Calculations on a vacancy on the Si sublattice near the nitrided SiO2/4H-SiC interface on the polar faces (3.8 Å into the 4H-SiC from interface 2, the C face, (000-1), of 4H-SiC against nitrided SiO2, at a site bonded to 4 C) with HISS (remark: one site in one model; shallow levels aren't counted; the defect moves or rebonds away from this site; its rebonding leaves an atom further out short of a bond) yield an equilibrium defect charge at E_F − E_V = 0, referenced to the 4H-SiC valence band of 2 e and a defect charge state with the Fermi level at the conduction band edge of 4H-SiC of -3 e.